Simulation summary

Crystal; Space group; Theory; Result
ordered Mg0.5Zn0.5Ag; #225; r2SCAN; "electrons per atom (filled shells, Ag 4d) 9.9; band centre from the Fermi level (filled shells, Ag 4d) -5.39 eV; electrons per atom (filled shells, Zn 3d) 10; band centre from the Fermi level (filled shells, Zn 3d) -7.65 eV"
PbFeSe2O8; #12; r2SCAN+U; "electrons per atom (filled shells, Se 4p) 1.4; band centre from the valence band top (filled shells, Se 4p) -7.31 eV; electrons per atom (filled shells, O 2p) 4.9; band centre from the valence band top (filled shells, O 2p) -4.25 eV"
LaRhPtAs2; P4/nmm; r2SCAN; "electrons per atom (filled shells, Rh 4d) 8.3; band centre from the Fermi level (filled shells, Rh 4d) -2.72 eV; electrons per atom (filled shells, As 4s) 1.6; band centre from the Fermi level (filled shells, As 4s) -11.79 eV; electrons per atom (filled shells, As 4p) 3.5; band centre from the Fermi level (filled shells, As 4p) -4.38 eV"
EuSrH2Br2; #99; r2SCAN; "electrons per atom (filled shells, Br 4p) 5.5; band centre from the valence band top (filled shells, Br 4p) -5.13 eV"
NbAu4Zn intermetallic; #123; r2SCAN; "electrons per atom (filled shells, Nb 4d) 4.3; band centre from the Fermi level (filled shells, Nb 4d) -2.43 eV; electrons per atom (filled shells, Au 5d) 9.7; band centre from the Fermi level (filled shells, Au 5d) -4.85 eV; electrons per atom (filled shells, Zn 3d) 10; band centre from the Fermi level (filled shells, Zn 3d) -7.88 eV"
TlPuC2O6; #15; r2SCAN+U; "electrons per atom (filled shells, Tl 6s) 1.9; band centre from the valence band top (filled shells, Tl 6s) -4.55 eV; electrons per atom (filled shells, Tl 6p) 0.4; band centre from the valence band top (filled shells, Tl 6p) -5.19 eV; electrons per atom (filled shells, Pu 6d) 1.2; band centre from the valence band top (filled shells, Pu 6d) -6.36 eV"
potassium scandium zirconium sulfide K3Sc3ZrS8; #166; r2SCAN; "electrons per atom (filled shells, K 3p) 6.0; band centre from the valence band top (filled shells, K 3p) -13.25 eV; electrons per atom (filled shells, Sc 3d) 1.6; electrons per atom (filled shells, Zr 4d) 2.5; electrons per atom (filled shells, S 3p) 4.9; band centre from the valence band top (filled shells, S 3p) -1.93 eV"
Ba4CaAl5Sn intermetallic; #187; r2SCAN; "electrons per atom (filled shells, Ba 5p) 5.9; band centre from the Fermi level (filled shells, Ba 5p) -14.07 eV; electrons per atom (filled shells, Al 3p) 2.6; band centre from the Fermi level (filled shells, Al 3p) -2.18 eV; electrons per atom (filled shells, Sn 5s) 1.7; band centre from the Fermi level (filled shells, Sn 5s) -6.51 eV"
La3NiIr2Zn3; P-62m; r2SCAN; "electrons per atom (filled shells, La 5d) 2.5; band centre from the Fermi level (filled shells, La 5d) -2.67 eV; electrons per atom (filled shells, La 4f) 0.2; band centre from the Fermi level (filled shells, La 4f) -1.92 eV; electrons per atom (filled shells, Ni 3d) 9.0; band centre from the Fermi level (filled shells, Ni 3d) -1.61 eV"
ordered Sr0.75Ca0.25O; #65; r2SCAN; "electrons per atom (filled shells, O 2p) 5.4; band centre from the valence band top (filled shells, O 2p) -0.86 eV"
cuprite (Cu2O); -; r2SCAN; "electrons per atom (filled shells, Cu 3d) 9.6; band centre from the valence band top (filled shells, Cu 3d) -2.20 eV; electrons per atom (filled shells, O 2p) 5.2; band centre from the valence band top (filled shells, O 2p) -6.10 eV"
scandium zirconium antimonide Sc5Zr5Sb6; #38; r2SCAN; "electrons per atom (filled shells, Sc 3d) 1.9; band centre from the Fermi level (filled shells, Sc 3d) -1.66 eV; electrons per atom (filled shells, Zr 4d) 3.3; band centre from the Fermi level (filled shells, Zr 4d) -1.96 eV; electrons per atom (filled shells, Sb 5s) 1.5; band centre from the Fermi level (filled shells, Sb 5s) -10.29 eV"